Calculated properties

LDA predicts that CGe10Si (Cm, no. 8) (remark: doubtful: it includes the strain energy of another functional's geometry) has a formation energy of 0.23 eV/atom.